r2SCAN predicts that a neutral missing Zn atom (site 3 of 3) in La2AgZn4Ge3 (lanthanum silver zinc germanide) (P-4m2) (30-atom cell) has an average outward displacement of the defect's nearest neighbors of -0.184 Å and a largest host-atom relaxation distance of 0.351 Å.
r2SCAN predicts that a neutral Sb-on-In antisite in Ca3InNSb2 (Immm) (35-atom cell) has an average outward displacement of the defect's nearest neighbors of 0.041 Å and a largest host-atom relaxation distance of 0.041 Å.
r2SCAN predicts that a neutral Ru antisite on the In site in RuIn2 intermetallic (P4/mmm) (24-atom cell) has an average outward displacement of the defect's nearest neighbors of -0.121 Å and a largest host-atom relaxation distance of 0.279 Å.
r2SCAN+rVV10 gives a neutral Cl vacancy in CaInClBr2 (Cmcm) (30-atom cell) an average outward displacement of the defect's nearest neighbors of 0.023 Å and a largest host-atom relaxation distance of 0.468 Å.
r2SCAN predicts that a neutral Mg vacancy (next to 3 S and 1 Se) in Mg3Cd5S6Se2 (Cm) (32-atom cell) has an average outward displacement of the defect's nearest neighbors of -0.061 Å and a largest host-atom relaxation distance of 0.324 Å.
r2SCAN predicts that a neutral missing Al atom in La5Ga4Al intermetallic (P4/mmm) (40-atom cell) has an average outward displacement of the defect's nearest neighbors of -0.071 Å and a largest host-atom relaxation distance of 0.113 Å.
r2SCAN gives a neutral Ga-on-Fe antisite (next to 4 Ga and 8 Ni) in Fe3Ni4Ga (I4/mmm) (32-atom cell) an average outward displacement of the defect's nearest neighbors of 0.014 Å and a largest host-atom relaxation distance of 0.036 Å.
r2SCAN gives a neutral Bi-on-Pd antisite in Pd6BiO8 (Fm-3m) (30-atom cell) an average outward displacement of the defect's nearest neighbors of 0.004 Å and a largest host-atom relaxation distance of 0.056 Å.
r2SCAN predicts that a neutral missing Ga atom in Ca2Pd3Ga intermetallic (R-3m) (24-atom cell) has an average outward displacement of the defect's nearest neighbors of 0.036 Å and a largest host-atom relaxation distance of 0.086 Å.
r2SCAN predicts that a neutral Ge vacancy (site 3 of 7) in Ge7Si3C4 (Cm) (42-atom cell) has an average outward displacement of the defect's nearest neighbors of 0.371 Å and a largest host-atom relaxation distance of 0.475 Å.
r2SCAN predicts that a neutral Al-on-Hf antisite (12-fold site) in Hf6MoAl (C2/m) (32-atom cell) has an average outward displacement of the defect's nearest neighbors of -0.021 Å and a largest host-atom relaxation distance of 0.060 Å.
r2SCAN gives a neutral Y antisite on the Sn site (site 2 of 2) in Y8Sn5Bi intermetallic (I-4) (28-atom cell) an average outward displacement of the defect's nearest neighbors of 0.105 Å and a largest host-atom relaxation distance of 0.683 Å.
r2SCAN predicts that a neutral I vacancy (site 2 of 2) in Na2TlSbI6 (R3) (30-atom cell) has an average outward displacement of the defect's nearest neighbors of -0.003 Å and a largest host-atom relaxation distance of 0.333 Å.
r2SCAN gives a neutral Cu vacancy (site 2 of 7) in Cu14ZnGe (Amm2) (48-atom cell) an average outward displacement of the defect's nearest neighbors of -0.025 Å and a largest host-atom relaxation distance of 0.043 Å.
r2SCAN predicts that a neutral missing Ge atom (site 2 of 5) in SnGe11 (tin germanide) (C222) (24-atom cell) has an average outward displacement of the defect's nearest neighbors of -0.151 Å and a largest host-atom relaxation distance of 0.292 Å.
r2SCAN predicts that a neutral Cu-on-Rh antisite in RhCu7 (Fm-3m) (32-atom cell) has an average outward displacement of the defect's nearest neighbors of -0.023 Å and a largest host-atom relaxation distance of 0.023 Å.